Calculated properties

An O atom (bonded to 2 In, 1 Ga and 1 Zn; 3.32 Å from the defect) at interstitial H (charge -1; as a hydroxyl; nearest metals Zn at 2.6 Å, Zn at 2.7 Å, In at 2.7 Å, In at 2.9 Å and Zn at 3.4 Å) in InGaZnO4 with an amorphous structure was studied in r2SCAN meta-GGA (remark: not checked against measurements; a learned potential made the glass; it may ionize in a larger cell; metals trap two of the electrons, and in HSE06 such forms are almost never as stable as charge +1; without the cell's charged background, about 0.2 eV higher per unit of positive charge; with the core hole its sign may differ), where its initial-state O 1s core-level shift (CLS) from the mean O binding energy in the defect-free film equals 0.11 eV and its change in the atom's initial-state O 1s binding energy on introducing the defect equals 0.04 eV.